{"formula": "O in place of one Si atom in the top plane of the Si-terminated Mo3Si(110) surface", "case": "O relaxes off the site", "xc": "rev-vdW-DF2", "O height above the topmost atoms of the clean surface [Å]": -0.24, "off-centre displacement of the oxygen atom [Å]": 0.84, "d_min(O–Mo) [Å]": 2.05, "O Bader charge [e]": -1.09, "maximum relaxation distance of any host atom [Å]": 0.24}
{"formula": "4H-SiC", "sg": "P63mc", "case": "P on Si's site next to interstitial H, on the quasi-cubic site of Si, net spin 0 μB at charge +2 and 1 μB at charge +1, in a metastable form at charge +1", "xc": "HSE06 hybrid DFT", "remark": "one charge is never the lowest (negative U); it has rearranged away from the named sites; the pair isn't bound at some charges; from an extrapolated curve; such values missed their lab check", "reorganization energy in charge state +1, from the optimized geometry of charge state +2 [eV]": 0.86}